Computed values

compound	space group	functional	mean interatomic distance between niobium and its 11 nearest neighbouring atoms [Å]	mean interatomic distance between hafnium and its 11 nearest neighbouring atoms [Å]
HfNbMo2Co4Si4	Pm	GGA-PBE	2.733	2.754